DFT results

1. Cr23C6 [#225], Zr(Cr) defect (12-fold site), 1 in every 23 substituted: DFT (PBEsol) energy of substitution 0.94 eV
2. ordered Zr0.5Ti0.5Si [#31]: DFT (PBEsol) a-axis length 3.700 Å, lattice parameter b 6.697 Å, cell parameter along the c axis 5.141 Å, theoretical density 5.090 g/cm^3, average nearest-neighbour interatomic distance 2.525 Å, shortest interatomic distance d_min 2.426 Å
3. Al3Sc2La [#123], (110) surface plane, 4.9-Å-thick slab: r2SCAN+SOC work function φ 3.08 eV
4. Ta2ZrHfSi2 [#107], (100) surface plane, 7.6-Å-thick slab: hybrid DFT (HSE06) density of electronic states g(E) within roughly 0.2 eV on either side of the Fermi level 0.669 states/eV per atom
5. HfZr2C2N [P3m1]: DFT (r2SCAN) density of electronic states g(E) within roughly 0.4 eV on either side of the Fermi level 0.163 states/eV per atom
6. In2Zn3Ge3N8 [#35], Zn(Ge) (q = 0) defect (site 1 of 2), relative to the pure elements, supercell of 32 atoms: DFT (PBEsol) defect formation energy 0.15 eV
7. Al3IrCa3Si2 [#189], (10-10) surface plane, 17.8-Å-thick slab: rVV10 work function φ 3.12 eV
8. K2NaIrH6 [Fm-3m], (110) surface, 5.7 Å film: hybrid DFT (HSE06) calculated smallest direct gap 3.204 eV
9. Zn3PBrI2 [#6]: RS-DDH calculated max. energy gap near EF 3.017 eV, calculated highest occupied to lowest unoccupied eigenvalue gap 3.017 eV
10. TaRhNiCu [I-4m2]: TM density of electronic states g(E) within roughly 0.4 eV on either side of the Fermi level 0.457 states/eV per atom
11. hexagonal SnFe3, W(Fe) defect, 1 in every 18 substituted: LAK density of electronic states g(E) within roughly 0.4 eV on either side of the Fermi level 0.483 states/eV per atom, near-EF spin polarization -32.81 %, net spin magnetisation per cell 45.84 μ_B, largest atomic spin magnetic moment 2.879 μ_B
12. SnO2 [P-3m1]: r2SCAN+D3(BJ) calculated band-gap energy 2.52 eV [lab value: SnO2 (P42/mnm): band gap 3.7 eV (n-type)]
13. L21 SnNi2Ti, (110) surface plane, 4.3-Å-thick slab: DFT (PBEsol) specific surface energy 1.61 J/m²
14. BiCsSSe [#160]: TASK electron effective mass m* 0.28 mₑ
15. PtPdSb2 [#164], Si(Sb) defect, 1 in every 18 substituted: hybrid DFT (HSE06) energy of substitution -0.25 eV
16. AlPtLa2 [#160], (11-20) surface plane, 6.8-Å-thick slab: hybrid DFT (HSE06) (remark: doubtful: it includes the strain energy of another functional's geometry) specific surface energy 1.08 J/m²